Calculated properties

At the PET-OMat-S (machine-learned potential) level, Ni5Ge in Cmmm shows an E_form of -0.16 eV/atom.

At the PBEsol level, CoRu2W in Pmm2 shows an E_form of -0.04 eV/atom.

At the optPBE-vdW level, Mg2SnTe4 in I-42m shows an E_form of -0.56 eV/atom.

At the r2SCAN level, GaMn2Pd8 in C2/m (remark: not the ground state; doubtful: it includes the strain energy of another functional's geometry) shows an E_form of -0.39 eV/atom.

According to HSE06, IrMo3Ta4 in Pmmm has an E_form of -0.41 eV/atom.

At the r2SCAN level, As3CsMg2Zn2 in Pmmm shows an E_form of -0.64 eV/atom.

According to OFR2, Al3Au2GaTi2 in Fmmm (remark: doubtful: it includes the strain energy of another functional's geometry) has an E_form of -0.49 eV/atom.

According to HSE06, CaIn4Pd2Si2Sr in C2 has an E_form of -0.50 eV/atom.

According to WC, P3SbSi2Zn2 in C2 (remark: doubtful: it includes the strain energy of another functional's geometry) has an E_form of -0.19 eV/atom.

At the SevenNet-l3i5 (machine-learned potential) level, In4S3Se2Te in Cm (remark: doubtful: it includes the strain energy of another functional's geometry) shows an E_form of -0.45 eV/atom.

According to r2SCAN, HfWAg in P4/nmm has an E_form of -0.03 eV/atom.

At the HSE06+D3(BJ) level, Pt3S4Se6Ta2 in P3m1 (remark: doubtful: it includes the strain energy of another functional's geometry) shows an E_form of -0.66 eV/atom.

According to AM05, Ta2IrAl3 in P63/mmc (remark: doubtful: it includes the strain energy of another functional's geometry) has an E_form of -0.56 eV/atom.

According to r2SCAN, Cl4Cu4I2KRb in Pm has an E_form of -1.06 eV/atom.

At the PBEsol level, Al2Cu2NiPtTi2 in P-4m2 shows an E_form of -0.61 eV/atom.

According to HSE06, Cs2HfNa2Te4 in C222 has an E_form of -1.13 eV/atom.

At the PET-MAD-S 1.6 (machine-learned potential) level, AuH6Rb2Tl in Fm-3m shows an E_form of -0.03 eV/atom.

According to HSE06, Sr2RhMnN in P4/mmm (remark: doubtful: it includes the strain energy of another functional's geometry) has an E_form of -0.20 eV/atom.

At the HSE06 level, ClCr2IS2 in Pmm2 (remark: doubtful: it includes the strain energy of another functional's geometry) shows an E_form of -1.04 eV/atom.

According to LDA, CN4Ru2Ta3 in P3m1 has an E_form of -0.56 eV/atom.

According to r2SCAN, AgInSn in F-43m has an E_form of 0.14 eV/atom.

According to BEEF-vdW, Fe2Ni9Si in P4/mmm has an E_form of -0.19 eV/atom.

At the SevenNet-l3i5 (machine-learned potential) level, CdInSbSe in R3m shows an E_form of -0.38 eV/atom.

At the PBEsol level, cobalt pyrovanadate in C2/c shows an E_form of -1.78 eV/atom.